At the G0W0@ωB97X-D3(BJ)//ωB97X-D3(BJ) level, gaseous Cu(O2CH)2 (name: bis(formato)copper) (remark: not checked against measurements) shows a BE of occupied level 1 (levels counted from the highest, degeneracies grouped) of 10.8 eV, a BE of occupied level 2 (levels counted from the highest, degeneracies grouped) of 11.5 eV, a BE of occupied level 3 (levels counted from the highest, degeneracies grouped) of 11.7 eV, a BE of occupied level 4 (levels counted from the highest, degeneracies grouped) of 11.9 eV, a BE of occupied level 5 (levels counted from the highest, degeneracies grouped) of 12.2 eV and a BE of occupied level 6 (levels counted from the highest, degeneracies grouped) of 12.3 eV.